{"formula": "m-zirconium dioxide", "case": "C-for-O substitution paired with a C-for-O substitution, charge +1, spin 1/2, on the O site with 3 Zr at a mean 2.09 Å and the O site with 3 Zr at a mean 2.09 Å, about C1 symmetry, nucleus: Zr with 6 O at 2.06 to 2.22 Å and 1 C at 2.38 Å, 2.38 Å from the atom with the most spin", "xc": "PBEsol on HSE06 geometries", "remark": "hardly checked against measurements for such a metal; much of the isotropic part may be the PAW potential's error; the isotropic part is numerically unsure by about 3 MHz; the orbital term is left out, and may be large; the isotropic part lacks core polarization", "a_iso(⁹¹Zr) [MHz]": 12.9}